Computed values

* monoclinic In2Al2S2TeSe (space group Pm): TASK hole mass (harmonic mean over directions) 0.525 m_e
* monoclinic Ca4Pd4ZnHg (space group C2/m): r²SCAN mean distance from the Hg site to its 4 nearest neighbours 2.777 Å
* monoclinic Sc2Se3 (space group P21/m): GGA-PBEsol elastic Debye temperature 269.5 K
* MgP2 (space group Pna21), on the lattice of HgP2: HSE calculated band gap 2.08 eV
* tetragonal ZrTi2CuO (space group I4/mcm): r²SCAN density 6.234 g/cm³, mean distance to the nearest neighbour 2.222 Å, lattice constant a 5.567 Å, lattice constant c 9.162 Å, mean distance from the Cu site to its 8 nearest neighbours 2.743 Å
* orthorhombic Sn2Ge5C (space group Cmm2), ε_biax = -0.8% in the (100) plane: GFN1-xTB (tight binding) (remark: without LO-TO splitting) highest zone-center phonon 433 cm⁻¹
* 2H-WSe2, [1-100], [11-20] shear strain component = +6.75%: HSE06+D3 mean distance to the nearest neighbour 2.489 Å, shortest distance from W to its first shell of neighbours 2.489 Å, longest distance from W to its first shell of neighbours 2.541 Å
* cubic ZnNiP (space group F-43m): PET-OMat-S (machine-learned potential) bulk modulus 115 GPa
* rhombohedral Ca2Y4SO7 (space group R3m): GGA-PBEsol lowest optical phonon at the zone centre (negative if imaginary) 73.26 cm⁻¹, mean electronic relative permittivity 4.133, long-wavelength refractive index (mean over directions) 2.033, birefringence (extraordinary less ordinary index) 0.021
* B2 CoFe (space group Pm-3m): HISS density of states within about 0.2 eV of the Fermi level 0.117 states/eV per atom, spin polarisation near the Fermi level 92.35 %, largest spin moment on one atom 3.415 μB; vs expt.: ordered moment 3.05 μB (ordered CsCl type, for Fe, approximate)
* monoclinic CdInGaSe2Te2 (space group C2), under 4 GPa: LDA volume 26.4 Å³ per atom
* rhombohedral As2S2Se (space group R-3m), at the lattice parameters of Sb2S2Se: r2SCAN+rVV10+SOC calculated smallest direct gap 0.823 eV
* rhombohedral CuIn4Sb4S (space group R3m), at the lattice parameters of CdIn4Sb4S: GGA-PBEsol lowest optical phonon at the zone centre (negative if imaginary) -111.5 cm⁻¹
* monoclinic Au2SiBi2 (space group P21/m): GGA-PBEsol density of states within about 0.4 eV of the Fermi level 0.439 states/eV per atom, shear modulus (Hill average) 10.28 GPa, Young's modulus (Hill average) 29.30 GPa, highest zone-centre vibration of the computed cell 331.7 cm⁻¹, Poisson's ratio (Hill average) 0.425, longitudinal speed of sound in a polycrystal 2.615 km/s
* orthorhombic ordered Sn0.25Si0.25Ge0.5 (space group Pmn21): MS-B86bl (remark: doubtful: it includes the strain energy of another functional's geometry) energy of mixing from SnGe and SiGe in the Pmna structure 53.63 meV/atom
* cubic NiZnTe (space group F-43m): GGA-PBEsol elastic constant C44 36.28 GPa, Poisson's ratio (Hill average) 0.357, longitudinal speed of sound in a polycrystal 4.285 km/s, transverse speed of sound in a polycrystal 2.021 km/s, elastic Debye temperature 261.7 K